Simulation summary

rev-vdW-DF2 gives the splitting of surface-bound HCOOH into surface-bound CHOH and O on the iridium (211) surface already carrying 1.6 ethylcyclopentadienyl ligands per square nanometer (slab cell with a surface area of 1.82 nm²) (remark: this method missed its lab check on clean surfaces' barriers; the clean surface's cell may differ in width) a ΔE$_a$,app (covered − clean), with gas-phase reference states of 0.04 eV.

optB88-vdW//rev-vdW-DF2 predicts that the reaction N2H4* → 2 NH2* on Rh(211) precovered with 1.7 hfac per nm² (1.78 nm² cell, hfac: hexafluoroacetylacetonate) (remark: the same calculation in rev-vdW-DF2 missed its lab check on clean surfaces' barriers; the layer has a lower arrangement that the search missed; the search may have missed a lower arrangement of the layer; the clean surface's cell may differ in width) has a ΔE$_a$,app (covered − clean), with gas-phase reference states of -0.46 eV.

rev-vdW-DF2 predicts that the reaction CH3OH* → CH3* + OH* on Mo(110) precovered with 1.1 PhMe per nm² (slab cell with a surface area of 1.75 nm²) (remark: this method missed its lab check on clean surfaces' barriers; the clean surface's cell may differ in width) has a ΔE$_a$,app (covered − clean), with gas-phase reference states of 0.00 eV.

rev-vdW-DF2 predicts that adsorbed Ru(chd)(CO)$_3$ → adsorbed Ru(cyclo[CH$_2$CHCHCHCHCH])(CO)$_3$ + adsorbed H on Ru(10$\bar{1}$5) pre-covered by CO at 5.9 nm⁻² (1.69 nm² cell, chd: 1,3-cyclohexadiene) (remark: this method missed its lab check on clean surfaces' barriers; the barrier may be far too high, as the path may not begin at the reactant's lowest pose; the clean surface was searched harder than the layer; it binds differently on the clean surface; the clean surface's cell may differ in width) has a ΔE$_a$,app (covered − clean), with gas-phase reference states of 1.00 eV.

RPBE//rev-vdW-DF2 predicts that the elementary step WCl$_6$* → WCl$_5$* + Cl* on tetragonal WSi$_2$(112) (Si termination) with N(CH$_3$)$_2$ pre-adsorbed at 3.2 per nm² (slab cell with a surface area of 1.24 nm²) (remark: the top lies below the separated reactants or products) has a ΔE$_a$,app (covered − clean), with gas-phase reference states of 1.14 eV.

rev-vdW-DF2 predicts that H transfer to the surface (Si$_2$H$_6$* → SiH$_3$SiH$_2$* + H*) on the Si-terminated Mo$_3$Si(110) slab with a preadsorbed I layer of 5.9 atoms nm⁻² (slab cell with a surface area of 1.35 nm²) (remark: this method missed its lab check on clean surfaces' barriers; getting through the layer probably has a higher barrier; it binds differently on the clean surface) has a ΔE$_a$,app (covered − clean), with gas-phase reference states of 1.55 eV.

r2SCAN+rVV10//rev-vdW-DF2 gives the surface step SiH$_4$* + Cl* → SiH$_3$* + HCl* on the Si-terminated (112) surface of tetragonal MoSi$_2$ with 8.1 pre-adsorbed Cl per nm² (slab cell with a surface area of 1.24 nm²) (remark: the same calculation in rev-vdW-DF2 missed its lab check on clean surfaces' barriers; the layer has a lower arrangement that the search missed; the barrier may be too high, as the path starts above the reactants' lowest state; the surface itself rearranges; the layer rearranges into a higher form than its reference, and a lower one may exist; may include a further rebuilding of the surface) a ΔE$_a$,app (covered − clean), with gas-phase reference states of 1.85 eV.